1. Ti3Nb in P6_3/mmc, hexagonal: r2SCAN meta-GGA magnitude of CQ(Nb) 16.8 MHz, maximum niobium nuclear quadrupole resonance (NQR) frequency 2.80 MHz
2. strontium metasilicate in P2_12_12_1, orthorhombic: r²SCAN shifted to the HSE06 gap direct absorption edge (α = 1 μm⁻¹) 7.07 eV, calculated absorption threshold measured from the band-gap energy 0.59 eV, direct absorption edge (α = 10 μm⁻¹) 7.93 eV, optical absorption coefficient for vertical transitions at a wavelength of 589 nm 0.00 per μm, photovoltaic efficiency limit of a 0.5 μm film from direct optical transitions 0.0 %